Computed values

[r2SCAN-D4//ωB97X-D3(BJ)] LaClBr⁺ formation from gas-phase LaCl₂Br (e⁻ + LaCl₂Br → LaClBr⁺ + Cl + 2e⁻) (remark: not checked against measurements): 0 K thermochemical threshold energy = 11.21 eV
[RPBE//rev-vdW-DF2] cyclo[C(CH₃)CH₂CH₂CHCH] on the Si termination of PtSi(011) (axis setting b < a < c) (remark: the same calculation in rev-vdW-DF2 missed its lab check): E_f (vs. CH₄(g), H₂(g)) = 5.89 eV
[r²SCAN] amorphous phase of In-Ga-Zn-O with 1:2:1 cation stoichiometry, H atom (of a hydroxyl; nearest O at 0.964 and 2.61 Å; its O has Zn at 1.92 Å (which has 4 O), Zn at 1.99 Å (5 O)) at interstitial H (charge +1; as a hydroxyl; nearest metals Zn at 2.4 Å, Zn at 2.5 Å, Zn at 2.7 Å, Ga at 3.1 Å and Ga at 3.1 Å) (remark: such values missed their lab check, which had only other elements; a learned potential made the glass): NQCC C_Q for ²H = 0.310 MHz, ηQ = 0.07
[r2SCAN+rVV10] short-circuited NbN(111)/Pca2_1-HfO₂(001)/NbN(111) heterostructure with each electrode terminated by its Nb plane, 8-cation-layer film, NaCl-type NbN coherently strained to it, single domain, atomically abrupt interfaces, cubic fluorite as the polarization reference (remark: not checked against measurements): polarization along the film normal for the mid-film structure at zero electric field, with respect to cubic fluorite = 61.0 μC/cm2, displacement field D in the middle of the film = 62.6 μC/cm2, mid-film strain along the film normal, referenced to bulk with identical in-plane lattice constants = -0.3 %, bulk-averaged out-of-plane polar cation–anion offset Δz_bulk = 0.29 Å
[r2SCAN + Kubo-Greenwood on PBEsol geometries] Ta (Im-3m, no. 229), random distribution of Si on the Ta sublattice, N_defects/N_sites = 12.0/100, static ions, directional average (remark: not checked against measurements): ρ0 = 68.4 μΩ·cm, residual resistivity per unit defect concentration = 5.7 μΩ cm per % of sites
[CCSD(T)//ωB97X-D3(BJ)] gas-phase dissociative ionization e⁻ + ZnMe(SiH3) → Zn(SiH3)⁺ + CH3 + 2 e⁻ (remark: not checked against measurements): 0 K thermochemical threshold energy = 9.94 eV
[r²SCAN] Os (P63/mmc), free-standing 3.09 nm thick (10-10) film, 26 atomic layers, both faces Os-terminated and cut 0.79 Å above the next layer (remark: this method missed its lab check on elements' work functions; magnetic here, unlike the bulk, perhaps spuriously): workfunction ϕ = 5.10 eV
[HSE] monoclinic (P21/c) HfO2 with Gd on 12.5% of the cation sites and Ta on 12.5% of the cation sites, stress-free, one quasi-random Hf24Gd4Ta4O64 cell (remark: not checked against measurements; 4f levels left out): calculated bandgap energy (counting any defect levels) = 5.03 eV